Formula	Space group	Case	Method	Remark	Result
PbLi2K2O4	C2/m	-	DFT-PBEsol	doubtful	reciprocal of the direction-averaged inverse hole effective mass 2.824 mₑ
Ga4Ba	I4/mmm	(100) surface plane, 13.6 Å thick film	DFT-r2SCAN	doubtful	electronic DOS in a window of about ±0.2 eV centered on the Fermi energy 0.424 states/eV per atom
BiCoZr3	P21/m	(010) surface plane, 7.9 Å thick film	AM05	doubtful: it includes the strain energy of another functional's geometry	surface energy σ 1.77 J/m²
Ga6P5As	P2	neutral arsenic antisite on the phosphorus site (site 2 of 3), 24-atom host supercell, chemical potentials taken from the elemental phases	PET-OMat-S+D3(BJ) (machine-learned potential)	-	defect formation energy 0.30 eV
IrMg3Ca2	P63/mmc	(10-10) surface plane, 15.3 Å thick film	vdW-DF-cx	-	E_vac − E_F 2.02 eV
Al2Pt4HfSc	P-6m2	zirconium atom occupying a hafnium lattice site, 1 out of 4	DFT-PBEsol	-	energy of substitution 0.03 eV
Fe3Ta2La	P4/mmm	(110) surface plane, 10.7 Å thick film	BEEF-vdW	doubtful	E_vac − E_F 3.69 eV
HfLi2Cs2Se4	C222	neutral native hafnium interstitial, 36-atom simulation cell	DFT-HSE06	-	computed widest gap in the density of states around E_F 2.313 eV; computed HOMO-LUMO energy gap ΔE_HL 0.733 eV
Ga4CuIr2Sr	R-3m	-	PET-OMat-S (machine-learned potential)	-	compression modulus 76 GPa
V6RhGa	Pm-3	neutral Rh vacancy, 32-atom cell	DFT-r2SCAN	-	avg. 1NN radial relaxation around the defect (+ outward, − inward) -0.042 Å; largest displacement of a host atom 0.049 Å
cadmium indate	I41/amd	arsenic atom occupying a cadmium lattice site, 1 out of 4	r2SCAN+rVV10	-	computed widest gap in the density of states around E_F 1.054 eV; computed HOMO-LUMO energy gap ΔE_HL 0.000 eV
Y6As5Bi	C2/m	-	DFT-PBEsol	-	electronic DOS in a window of about ±0.4 eV centered on the Fermi energy 0.155 states/eV per atom; VRH shear modulus G 48.72 GPa; E_Hill 120.9 GPa; Poisson's ratio (Hill) 0.241; longitudinal sound speed in the polycrystalline material 4.783 km s⁻¹; polycrystalline transverse sound velocity 2.794 km s⁻¹